| Compound | Symmetry | Functional | Energy relative to the ordered P2/c structure [meV per atom] |
|---|---|---|---|
| Hf2N2O | P-1 | DFT (PBEsol) | 10.34 |